crystal, space group, case, theory, density of states within about 0.4 eV of the Fermi level [states/eV per atom]
monoclinic SbSnTe3, P2_1/m, "Si substituting for Sb (SiSb), 1 out of 8", r²SCAN, 0.398